Task: estimate the TASK result for InO(NO₃) [No. 13].
Answer: calculated electronic band gap 3.68 eV